r2SCAN+rVV10 with independent particles and HSE06's gap, at long wavelengths run on Rb2Li2TiTe4 (space group P42/mcm), gap: HSE06, wavelength: 589, thickness: 500 finished: static refractive index in the independent-particle approximation = 2.32, IPA birefringence Δn(0) in the static limit = 0.025
r2SCAN with independent particles and G0W0's gap, at long wavelengths run on LuAs2P3 (space group P2_1/m, monoclinic), gap: G0W0, wavelength: 1064, thickness: 500 finished: static refractive index in the independent-particle approximation = 3.54, IPA birefringence Δn(0) in the static limit = 0.291
r2SCAN with independent particles and HSE06's gap, at long wavelengths run on ZnSnS2 (space group Pnma, orthorhombic), gap: HSE06, wavelength: 589, thickness: 500 finished: static refractive index in the independent-particle approximation = 2.76, IPA birefringence Δn(0) in the static limit = 0.035
r2SCAN+D4 with independent particles and r2SCAN+D4's gap, at long wavelengths run on antimony sulfoiodide (space group C2/m, monoclinic), gap: own, wavelength: 589, thickness: 500 finished: static refractive index in the independent-particle approximation = 3.04, IPA birefringence Δn(0) in the static limit = 0.587 [experimental value: SbSI (phase not stated): refractive index 3.2 (middle principal value)]
PBEsol with independent particles and HSE06's gap, at long wavelengths run on YScS3 (space group Cmcm, orthorhombic), gap: HSE06, wavelength: 589, thickness: 500 finished: static refractive index in the independent-particle approximation = 2.85, IPA birefringence Δn(0) in the static limit = 0.085
r2SCAN+rVV10 with independent particles and HSE06's gap, at long wavelengths run on IrSi3As3 (space group Cm, monoclinic), gap: HSE06, wavelength: 589, thickness: 500 finished: static refractive index in the independent-particle approximation = 3.75, IPA birefringence Δn(0) in the static limit = 0.243
r2SCAN with independent particles and HSE06's gap, at long wavelengths run on Cs2CuAs (space group Cmcm, orthorhombic), gap: HSE06, wavelength: 589, thickness: 500 finished: static refractive index in the independent-particle approximation = 2.53, IPA birefringence Δn(0) in the static limit = 0.291
r2SCAN with independent particles and HSE06's gap, at long wavelengths run on KSb(BO3)2 (space group R-3, rhombohedral), gap: HSE06, wavelength: 589, thickness: 500 finished: static refractive index in the independent-particle approximation = 1.65, IPA birefringence Δn(0) in the static limit = 0.084
r2SCAN+rVV10 with independent particles and HSE06's gap, at long wavelengths run on Tl2I3Br (space group I4mm), gap: HSE06, wavelength: 1550, thickness: 500 finished: static refractive index in the independent-particle approximation = 2.54, IPA birefringence Δn(0) in the static limit = 1.033
r2SCAN+rVV10 with independent particles and HSE06's gap, at long wavelengths run on SbS2 (space group C2/m, monoclinic), gap: HSE06, wavelength: 589, thickness: 500 finished: static refractive index in the independent-particle approximation = 2.94, IPA birefringence Δn(0) in the static limit = 0.598
r2SCAN with independent particles and HSE06's gap, at long wavelengths run on barium trisulfide (space group P-42_1m, tetragonal), gap: HSE06, wavelength: 589, thickness: 500 finished: static refractive index in the independent-particle approximation = 2.35, IPA birefringence Δn(0) in the static limit = 0.143
r2SCAN with independent particles and HSE06's gap, at long wavelengths run on Li2Mg2S3 (space group R-3m, rhombohedral), gap: HSE06, wavelength: 589, thickness: 500 finished: static refractive index in the independent-particle approximation = 2.15, IPA birefringence Δn(0) in the static limit = 0.003
r2SCAN+D4 with independent particles and r2SCAN+D4's gap, at long wavelengths run on antimony sulfobromide (space group P2_1/m, monoclinic), gap: own, wavelength: 589, thickness: 500 finished: static refractive index in the independent-particle approximation = 2.80, IPA birefringence Δn(0) in the static limit = 0.566
r2SCAN+rVV10 with independent particles and HSE06's gap, at long wavelengths run on magnesium chloride (space group Pnma, orthorhombic), gap: HSE06, wavelength: 589, thickness: 500 finished: static refractive index in the independent-particle approximation = 1.72, IPA birefringence Δn(0) in the static limit = 0.018 [experimental value: MgCl2 (R-3m): refractive index 1.59 (298 K)]
r2SCAN with independent particles and HSE06's gap, at long wavelengths run on cesium hexafluoroarsenate (space group R-3, rhombohedral), gap: HSE06, wavelength: 150, thickness: 500 finished: static refractive index in the independent-particle approximation = 1.43, IPA birefringence Δn(0) in the static limit = 0.005
r2SCAN+rVV10 with independent particles and HSE06's gap, at long wavelengths run on CsSbS2 (space group C2/c, monoclinic), gap: HSE06, wavelength: 589, thickness: 500 finished: static refractive index in the independent-particle approximation = 2.24, IPA birefringence Δn(0) in the static limit = 0.518
r2SCAN with independent particles and HSE06's gap, at long wavelengths run on NbOF2 (space group C2), gap: HSE06, wavelength: 589, thickness: 500 finished: static refractive index in the independent-particle approximation = 2.12, IPA birefringence Δn(0) in the static limit = 0.752
r2SCAN with independent particles and HSE06's gap, at long wavelengths run on LaAgSe2 (space group P21/c), gap: HSE06, wavelength: 589, thickness: 500 finished: static refractive index in the independent-particle approximation = 2.84, IPA birefringence Δn(0) in the static limit = 0.095
PBEsol with independent particles and HSE06's gap, at long wavelengths run on KAuPo (space group Pmma, orthorhombic), gap: HSE06, wavelength: 589, thickness: 500 finished: static refractive index in the independent-particle approximation = 2.78, IPA birefringence Δn(0) in the static limit = 1.035
r2SCAN with independent particles and HSE06's gap, at long wavelengths run on LiRaF3 (space group Pm-3m, cubic), gap: HSE06, wavelength: 193, thickness: 500 finished: static refractive index in the independent-particle approximation = 1.58, IPA birefringence Δn(0) in the static limit = 0.000
r2SCAN+rVV10 with independent particles and HSE06's gap, at long wavelengths run on β-indium(I) chloride (space group Cmcm, orthorhombic), gap: HSE06, wavelength: 589, thickness: 500 finished: static refractive index in the independent-particle approximation = 2.25, IPA birefringence Δn(0) in the static limit = 0.094
r2SCAN with independent particles and HSE06's gap, at long wavelengths run on calcium nitride hydride (space group R-3m, rhombohedral), gap: HSE06, wavelength: 589, thickness: 500 finished: static refractive index in the independent-particle approximation = 2.15, IPA birefringence Δn(0) in the static limit = 0.066
r2SCAN+rVV10 with independent particles and r2SCAN+rVV10's gap, at long wavelengths run on GaTeCl (space group Pnnm, orthorhombic), gap: own, wavelength: 589, thickness: 500 finished: static refractive index in the independent-particle approximation = 2.51, IPA birefringence Δn(0) in the static limit = 0.297
r2SCAN with independent particles and HSE06's gap, at long wavelengths run on NbOBrCl (space group C2/c, monoclinic), gap: HSE06, wavelength: 496, thickness: 500 finished: static refractive index in the independent-particle approximation = 2.24, IPA birefringence Δn(0) in the static limit = 0.410